formula & space group & theory & lowest q = 0 optical phonon frequency ν$_{opt}$ (minus sign if imaginary) [1/cm] \\
\hline
tetragonal Pt1 Ta2 W1 & P4/mmm & r²SCAN & 42.81 \\